Computed values

SiO2 on Si(001) (model 2), Si dangling bond (backed by three Si, a centre of the Pb family) near the interface, 1.2 Å into the Si from interface 2, total charge 0, reaction: Si• + H2 → Si-H + H by r2SCAN (remark: one path at one site in one model; the released atom ends up bonded, not free; the same calculation in HSE06 missed its lab check) => IS energy referenced to the separated reactants, neutral dangling bond and gas-phase H₂ 0.29 eV, saddle-point energy relative to the neutral dangling bond and H₂ at infinite separation 0.73 eV, formation energy of the final state from the neutral dangling bond and gas-phase H₂ 0.18 eV, ΔE_rxn (separated reactants → separated products) 1.26 eV